Computed values

With PBEsol, we obtain for YZrN2 [P4/mmm] a computed E$_{gap}$ of 0.00 eV.